Calculated properties

1. (2×1)-reconstructed Si0.5Ge0.5(100) with each dimer atom capped by a single Cl, Ru atom (bonded to 4 O) of intact adsorbed RuO4, adsorption density 0.82 nm⁻²: r²SCAN ΔSCF on r²SCAN+rVV10 geometries (remark: its lab check passed, but had no case like this; one random arrangement of the alloy; its calibration, in a metal, may not carry over; at best metastable, as a reacted form is lower; a bond of the surface opens; less sure, as electrons probably drifted into a level that the hole pulls down; functionals disagree widely; less sure for a transition metal in a compound) core-level Ru 3d5/2 binding energy (from the vacuum level of the adsorbate-free surface, calibrated to one measured line) 289.79 eV
2. bare Mo(110) slab, Ru atom (bonded to 6 C, and to 4 Mo of the surface) of intact adsorbed RuCp2, adsorption density 0.89 nm⁻²: r²SCAN ΔSCF on r²SCAN+rVV10 geometries (remark: its lab check passed, but had no case like this; partly dissociated, with a bond stretched by over 18%; its calibration, in a metal, may not carry over; less sure for a transition metal in a compound) core-level Ru 3d5/2 binding energy (from the Fermi level, calibrated to one measured line) 279.77 eV